First-principles data

[BEEF-vdW] La14InAl [P4/mmm, #123], neutral interstitial In (In_i), 32-atom supercell, referenced to the pure elements (remark: doubtful: it includes the strain energy of another functional's geometry): energy of formation = 0.6 eV
[HSE] ZrNiInSe3 [Cmcm, #63], neutral Zr monovacancy (V_Zr), 36-atom supercell, referenced to the pure elements (remark: doubtful: it includes the strain energy of another functional's geometry): energy of formation = 5.3 eV
[r²SCAN] Au12Cu3Zn [P4/mmm, #123], neutral Cu monovacancy (V_Cu) (site 2 of 2), 32-atom supercell, referenced to the pure elements: energy of formation = 0.3 eV
[HSE] Sr9CaSi6 [C2/m, #12], neutral Sr monovacancy (V_Sr) (site 2 of 3), 32-atom supercell, referenced to the pure elements (remark: doubtful: it includes the strain energy of another functional's geometry): energy of formation = 2.3 eV
[GGA-PBEsol] K4W2OCl10 [I4/mmm, #139], neutral K monovacancy (V_K) (10-fold site), 34-atom supercell, referenced to the pure elements: energy of formation = 2.5 eV
[mBEEF] HfPt9Sn2 [P4/mmm, #123], neutral Pt monovacancy (V_Pt) (site 3 of 4), 24-atom supercell, referenced to the pure elements (remark: doubtful: it includes the strain energy of another functional's geometry): energy of formation = 1.1 eV
[PET-OMat-S (machine-learned potential)] Ca2Cu4GaSi3 [P-4m2], neutral Ca-on-Cu antisite (site 1 of 3), 30-atom cell, from the pure elements: energy of formation = 1.9 eV
[GGA-PBEsol] La2Ag3CuSn4 [P-4m2], neutral Sn-on-Ag antisite (4-fold site), 30-atom cell, from the pure elements (remark: doubtful): energy of formation = 0.7 eV
[DFT-LDA] RbNaPtF6 [P312, #149], neutral F monovacancy (V_F), 27-atom supercell, referenced to the pure elements (remark: doubtful: it includes the strain energy of another functional's geometry): energy of formation = 4.1 eV
[rVV10] Hf2TaS5Te [P3m1, #156], neutral Hf on the Ta site (Hf_Ta), 36-atom supercell, referenced to the pure elements: energy of formation = -1.8 eV
[SevenNet-0 (machine-learned potential)] Ni8Si [I4/mmm, #139], neutral Si on the Ni site (Si_Ni) (next to 10 Ni and 2 Si), supercell of 27 atoms, under nickel-rich conditions: energy of formation = 0.3 eV
[GGA-PBEsol] Mg2PbSnSe4 [Pmm2, #25], neutral Se monovacancy (V_Se) (site 3 of 4), 32-atom supercell, referenced to the pure elements: energy of formation = 2.3 eV
[HSE] CaMgSc4O8 [R3m, #160], neutral O monovacancy (V_O) (next to 4 Sc), 28-atom supercell, referenced to the pure elements: energy of formation = 6.8 eV
[PET-MAD-S 1.6 (machine-learned potential)] Ni4Ga3Ge [R3], neutral Ge vacancy, 32-atom cell, from the pure elements: energy of formation = 1.6 eV
[r²SCAN+D3(BJ)-ATM] Hf3Zr7Ga3Sb3 [P-62m, #189], neutral Zr on the Hf site (Zr_Hf), 32-atom supercell, referenced to the pure elements: energy of formation = -0.3 eV
[r²SCAN] Ga5AlAs3Sb3 [Pm, #6], neutral Ga monovacancy (V_Ga) (site 2 of 5), 24-atom supercell, referenced to the pure elements (remark: doubtful): energy of formation = 2.5 eV
[PBEsol+D3] SiGe5N8 [Pm, #6], neutral Ge monovacancy (V_Ge) (site 3 of 5), 28-atom supercell, referenced to the pure elements (remark: doubtful: it includes the strain energy of another functional's geometry): energy of formation = 9.2 eV
[WC] LiLuS2 [R-3m, #166], neutral S monovacancy (V_S), 28-atom supercell, referenced to the pure elements (remark: doubtful: it includes the strain energy of another functional's geometry): energy of formation = 5.1 eV
[SCAN] Mn6N [C2/m], neutral C interstitial, 28-atom cell, Mn-rich (remark: doubtful: it includes the strain energy of another functional's geometry): energy of formation = 0.2 eV
[PET-MAD-S 1.6 (machine-learned potential)] La2Ir4AlSn3 [P-4m2, #115], neutral H in an interstitial position (H_i), 30-atom supercell, referenced to the pure elements: energy of formation = -0.3 eV
[r²SCAN+SOC] Zn4STe3 [R3m], neutral Zn vacancy (site 4 of 4), 32-atom cell, from the pure elements (remark: doubtful: it includes the strain energy of another functional's geometry): energy of formation = 2.4 eV
[DFT-LDA] Zr4NiGe [I422], neutral C interstitial, 24-atom cell, from the pure elements (remark: doubtful: it includes the strain energy of another functional's geometry): energy of formation = -0.6 eV
[HSE] CaCuW2O8 [P-1], neutral O vacancy (site 3 of 4), 36-atom cell, from the pure elements (remark: doubtful: it includes the strain energy of another functional's geometry): energy of formation = 3.9 eV
[r²SCAN+SOC] Nb6PtGe [Pm-3, #200], neutral Pt monovacancy (V_Pt), 32-atom supercell, referenced to the pure elements: energy of formation = 4.7 eV
[mBEEF] Ru4Rh5 [I4/mmm], neutral Rh vacancy (next to 6 Rh and 6 Ru), 27-atom cell, Rh-rich (remark: doubtful: it includes the strain energy of another functional's geometry): energy of formation = 2.6 eV
[GGA-PBEsol] MgZr3O [Pm-3m, #221], neutral Mg monovacancy (V_Mg), 35-atom supercell, referenced to the pure elements: energy of formation = 2.5 eV
[PET-OMAD-S (machine-learned potential)] In5AlAs6 [P-1], neutral In-on-Al antisite, 48-atom cell, from the pure elements: energy of formation = 0.2 eV
[BEEF-vdW] Ca2Cu3ZnGe4 [P-4m2, #115], neutral Ge monovacancy (V_Ge) (site 3 of 3), 30-atom supercell, referenced to the pure elements (remark: doubtful: it includes the strain energy of another functional's geometry): energy of formation = 1.5 eV
[MS0] Rh2CoAl4 [P4/mmm, #123], neutral Al monovacancy (V_Al), 28-atom supercell, referenced to the pure elements (remark: doubtful: it includes the strain energy of another functional's geometry): energy of formation = 2.7 eV
[PET-MAD-S 1.6 (machine-learned potential)] Cs2NaNbOF5 [I4mm, #107], neutral F monovacancy (V_F) (next to 1 Na and 1 Nb), 30-atom supercell, referenced to the pure elements: energy of formation = 6.6 eV
[r²SCAN] LaY2In6 [P6/mmm, #191], neutral Y monovacancy (V_Y), 27-atom supercell, referenced to the pure elements: energy of formation = 2.3 eV
[HSE06+D3(BJ)] Nb2MoVS8 [Pmm2, #25], neutral S monovacancy (v_S) (next to 1 Mo and 2 Nb), 24-atom supercell, referenced to the pure elements (remark: doubtful: it includes the strain energy of another functional's geometry): energy of formation = 3.5 eV